Simulation summary

| Formula | Symmetry | Functional | Remark | Conduction-band effective mass [m_0] |
|---|---|---|---|---|
| tetragonal Li2ZnGeTe4 | No. 82 | r2SCAN meta-GGA | doubtful | 0.61 |